Simulation summary

Calculations on an unsupported (0001) film with a thickness of 0.72 nm, made of TaN (space group P6̄m2, hexagonal) (5 atomic layers, Ta-terminated on both sides, T = 300 K, transport along [11̄00]) with PBEsol on rescaled r²SCAN geometries (remark: not checked against measurements; functionals differ widely on its moments) yield a ballistic conductance per unit width at E − E_F = -0.2 eV of 9.62 G₀/nm, a ballistic conductance per unit width at E − E_F = -0.1 eV of 9.25 G₀/nm, a ballistic conductance per unit width at E − E_F = +0.1 eV of 7.04 G₀/nm and a ballistic conductance per unit width at E − E_F = +0.2 eV of 5.87 G₀/nm.

With transition-state theory on RPBE with r²SCAN+rVV10's prefactor, we obtain for a single Au adatom at an A step (with a square microfacet) of Au(111) (remark: the same calculation in r2SCAN+rVV10 missed its lab check on barriers; only a scale, as the barrier is under 3 kT) an on-terrace surface-diffusion hopping rate per path at 250 °C of 9.5e+10 s⁻¹ and an on-terrace surface-diffusion hopping rate per path at 400 °C of 1.7e+11 s⁻¹.

Calculations on an O atom (bonded to 2 Ga and 1 Zn; 3.37 Å from the defect) at an O vacancy holding one H (charge -1; as H on metal; the missing O was bonded to 1 In, 1 Ga and 2 Zn; nearest metals Ga at 1.5 Å, Zn at 1.9 Å, Zn at 2.6 Å, In at 2.7 Å and Ga at 3.6 Å) in In-Ga-Zn oxide (amorphous, 1:3:2 metal atomic ratio) with r²SCAN (remark: such values missed their lab check; a learned potential made the glass; it may ionize in a larger cell; metals trap two of the electrons, and in HSE06 such forms are almost never as stable as charge +1) yield a ¹⁷O quadrupole coupling C_Q (eQV_zz/h) of 5.70 MHz and a quadrupolar asymmetry parameter η_Q of 0.72.

With HSE06, we obtain for Se on Si's site next to a vacancy of Si in diamond cubic Si (space group Fd-3m) (net spin 1 μB at charge +1 and 2 μB at charge 0) (remark: the spin is unsure; the carrier changes its orbital on the way; such barriers missed their lab check, and real ones can be far lower) a Marcus-theory energy barrier to electron capture, initial charge +1 of 0.11 eV and a Marcus-theory energy barrier to hole capture, initial charge 0 of 0.10 eV.

With transition-state theory on PBEsol, we obtain for Cu/Rh(111) (single adatom, B step, triangular microfacet) (remark: the same calculation in r2SCAN+rVV10 missed its lab check on barriers; the prefactor is assumed, and may be tenfold off) an exchange-mediated step-descent rate per path, 25 °C of 2.6 s⁻¹, an exchange-mediated step-descent rate per path, 100 °C of 640 s⁻¹, an exchange-mediated step-descent rate per path, 250 °C of 340000 s⁻¹ and an exchange-mediated step-descent rate per path, 400 °C of 1.1e+07 s⁻¹.

Calculations on interstitial hydrogen in amorphous Ga₂O₃ (+1 charge, hydroxyl H on an O linked to Ga at 1.85, 1.94 Å, next O at 1.52 Å from H) with r²SCAN (remark: a learned potential made the glass; this method's wavenumbers just missed their lab check) yield a harmonic ν(O-H) of 2856 cm⁻¹, an O-H bond length of 1.008 angstrom and a net Bader charge of H of 0.63 e.

Calculations on one H2 molecule in amorphous SiOCN (hydrogen content 11 at.%, cell composition Si₄₀O₄₀N₁₈C₁₀H₁₄) (lowest-energy interstitial site of one cell, centre 2.45 Å from the nearest pristine host atom, shortest nonbonded contact H···H 2.42 Å) with r²SCAN+rVV10 (remark: not checked against measurements; the glass is a bond-switching model) yield a dissolution energy (referenced to the free gas, negative if favorable) of -0.13 eV and a zero-point energy correction to the solution energy of 0.05 eV.

With TASK, we obtain for an O vacancy near the interface of orthorhombic Hf0.5Zr0.5O2(100) on amorphous SiO2 (4.6 Å into the amorphous SiO2 from interface 2, at a site bonded to 2 Si) (remark: one site in one model; shallow levels aren't counted) a stable charge state with the Fermi level at the VBM of orthorhombic Hf₀.₅Zr₀.₅O₂ of 2 e and a q_stable at E_F = E_CBM of orthorhombic Hf₀.₅Zr₀.₅O₂ of 0.00 e.

With r²SCAN, we obtain for a Si dangling bond (backed by three Si, a centre of the Pb family) near the interface of SiO₂/Si(111) (Si side of interface 2, d = 0.8 Å) (remark: one site in one model; the same calculation in HSE06 failed its lab check) an effective correlation energy U_eff at charge state 0 of 0.86 eV.

Calculations on HexSH adsorbed on amorphous SiO2 with 4.1 Si-CH3 per nm² (non-dissociative adsorption, θ = 0.69 nm⁻²) with r²SCAN+rVV10 (remark: not checked against measurements; one small patch, and a learned potential made the glass) yield an E_slab+ads − E_slab − E_ads,free of -0.63 eV.

Calculations on the gas-phase abstraction Ru(EtCp)(dmpd) + OH → Ru(cyclo[C(CH2CH2)CHCHCHCH])(dmpd) + H2O (dmpd: 2,4-dimethylpentadienyl) with ωB97M-V//ωB97X-D3(BJ) (remark: this method missed its lab check on activation energies) yield a ΔH‡(298 K) relative to separated reactants on the doublet surface of -18.2 kJ/mol.

With r²SCAN, we obtain for an O atom (bonded to 2 In and 1 Zn; to 2 In and 2 Zn without the defect; 2.88 Å from the defect) at an O vacancy holding two H (charge 0; as two H on metals; the missing O was bonded to 2 In and 1 Ga; nearest metals In at 1.8 Å, Ga at 2.1 Å, In at 2.4 Å, Ga at 3.1 Å and Zn at 3.4 Å) in amorphous In-Ga-Zn oxide (In:Ga:Zn = 3:1:2) (remark: not checked against measurements; a learned potential made the glass; includes a lasting rearrangement of the glass; with the core hole its sign may differ) an initial-state O 1s binding energy relative to the average for oxygen in the defect-free film of -0.30 eV and a change in the atom's initial-state O 1s binding energy on introducing the defect of -0.29 eV.